Simulation summary

## reaction Mo(acac)2* + O* → Mo(acac)* + CH3C(O)2CHC(CH3)O* on Mo(110), acac: acetylacetonate
rev-vdW-DF2 results
remark: the saddle has no imaginary mode on a rigid slab; the saddle is only one stage's, and another may be higher; DFT didn't follow the whole path
stretched Mo-O bond length in the TS geometry (bond breaking): 2.66 angstrom
C-O bond length in the transition state (forming bond): 1.47 angstrom
net Bader charge of the adsorbate at the transition state: -3.17 e
zero-point vibrational energy correction to the forward reaction barrier: 0.10 eV